crystal	system	theory	remark	result
Si-I	Se_Si–N_i center	r2SCAN	-	association energy for (Se_Si-N_i) (q = +1) formed from Se_Si (q = +1) + N_i (q = 0) (> 0 is attractive) 1.55 eV
fluorite CaF2	Na_Ca–Y_Ca center	PBE0	the host may rearrange around Na_Ca–Y_Ca(-2); the host may rearrange around Y_Ca(-1)	association energy for (Na_Ca-Y_Ca) (q = -2) formed from Na_Ca (q = -1) + Y_Ca (q = -1) (> 0 is attractive) -0.30 eV
bixbyite In2O3	C_O–F_O center	r2SCAN	C_O–F_O(+7) may not be converged; C_O(+6) may not be converged	association energy for (C_O-F_O) (q = +7) formed from C_O (q = +6) + F_O (q = +1) (> 0 is attractive) -1.69 eV
hexagonal GeO2	F_O–Va_Ge center	HSE06	F_O–v_Ge(+1) can rearrange into a lower defect; F_O–v_Ge can rearrange into a lower defect; v_Ge can rearrange into a lower defect	association energy for (F_O-Va_Ge) (q = +1) formed from F_O (q = +1) + Va_Ge (q = 0) (> 0 is attractive) 2.41 eV